Task: estimate the DFT-LDA result for S substituting for P in Al3PAsSb [P3m1] (1 in 4) (remark: doubtful).
Answer: total spin magnetic moment of the cell 0.421 Bohr magnetons and highest spin magnetic moment among all atomic sites 0.013 Bohr magnetons

Q: What does GGA-PBEsol give for a neutral Cu interstitial defect (Cu_i) in InGaO3 [No. 8] (30-atom cell)?
A: The largest host-atom relaxation distance is 1.736 Å.

Task: estimate the GGA-PBEsol result for Ga2AlPSb2 [No. 156] (remark: without LO-TO splitting).
Answer: highest Γ-point phonon frequency 343 cm⁻¹

Task: estimate the GGA-PBE result for S substituting for N (next to 3 Ga and 1 In) in InGaN2 [Pmn21] (25% S).
Answer: a 3.556 Å, b lattice parameter 6.207 Å, lattice constant c 5.965 Å, average of the 4 shortest interatomic distances from the doping site 2.465 Å and relative change in volume per atom 19.29 %

Task: estimate the PBE+D3(BJ) result for Al2SeS [No. 164].
Answer: a 3.638 Å, lattice constant c 16.03 Å, density 2.983 g/cm3, nearest-neighbor distance averaged over all atoms 2.382 Å and average interlayer distance d 8.014 Å

Task: estimate the RPBE result for a Si substitutional on B (Si_B) in a sheet of BSb (1 in 16).
Answer: total spin magnetic moment of the cell 1 Bohr magnetons and highest spin magnetic moment among all atomic sites 0.302 Bohr magnetons

Q: What does GGA-PBEsol give for a C substitutional on N (C_N) in ZrN [No. 63] (under -1.5% of biaxial strain in the (11-20) plane, 12.5% C)?
A: The density of states within about 0.4 eV of the Fermi energy is 0.249 states/eV per atom.

Q: What does r2SCAN+rVV10 give for an O substitutional on N (O_N) (site 3 of 4) in YSc2N3 [No. 12] (1 in 12)?
A: The computed largest gap near E_F is 0.540 eV and the computed E_gap (HOMO-LUMO) is 0.000 eV.